DFT results

ZrTiO4 (Cm) | rigid-ion Morse (force field) (remark: doubtful) | volume: 13.9 Å³ per atom
monoclinic ordered MoS0.25Se1.5Te0.25 (Pm, no. 6), +1.5% [010] uniaxial strain | SevenNet-l3i5+D3(BJ) (machine-learned potential) | volume: 20.3 Å³ per atom